Task: estimate the r2SCAN+SOC result for the CaRhZn(010) surface (Pnma) (8.7 Å slab) (remark: doubtful: it includes the strain energy of another functional's geometry).
Answer: surface energy 1.07 J/m2

Q: What does DFT-PBEsol give for the MnFeAl₂(110) surface (Cmcm) (12.2 Å slab)?
A: The surface energy is 2.01 J/m2.

Q: What does WC give for the (11-20) surface of Ga2Al2BAs5 (R3m) (5.8 Å film) (remark: doubtful: it includes the strain energy of another functional's geometry)?
A: The surface energy is 0.68 J/m2.

Task: estimate the DFT-HSE06 result for the (110) surface of MgSO4 (I41/amd) (11.6 Å film).
Answer: surface energy 0.38 J/m2